1. trigonal MgPdF₆ (P3̄1c, no. 163), electron carriers: HSE06 with spin–orbit coupling peak relaxation-time-normalized power factor at 300 K 23 ×10¹⁰ W/(m K² s), peak relaxation-time-normalized power factor at 600 K 33 ×10¹⁰ W/(m K² s), peak relaxation-time-normalized power factor at 900 K 33 ×10¹⁰ W/(m K² s)
2. orthorhombic ordered Ba₀.₂Sr₀.₈S (Immm, no. 71), hole carriers: r2SCAN with spin–orbit coupling peak relaxation-time-normalized power factor at 300 K 21 ×10¹⁰ W/(m K² s), peak relaxation-time-normalized power factor at 600 K 43 ×10¹⁰ W/(m K² s), peak relaxation-time-normalized power factor at 900 K 60 ×10¹⁰ W/(m K² s)
3. tetragonal Ba₂LaZn₂TaO₈ (P4/mmm, no. 123), electron carriers: HSE06 with spin–orbit coupling peak relaxation-time-normalized power factor at 300 K 5.0 ×10¹⁰ W/(m K² s), peak relaxation-time-normalized power factor at 600 K 9.8 ×10¹⁰ W/(m K² s), peak relaxation-time-normalized power factor at 900 K 14 ×10¹⁰ W/(m K² s)
4. orthorhombic Sc₂TeS₂ (Immm, no. 71), electron carriers: HSE06 with spin–orbit coupling peak relaxation-time-normalized power factor at 300 K 9.0 ×10¹⁰ W/(m K² s), peak relaxation-time-normalized power factor at 600 K 27 ×10¹⁰ W/(m K² s), peak relaxation-time-normalized power factor at 900 K 49 ×10¹⁰ W/(m K² s)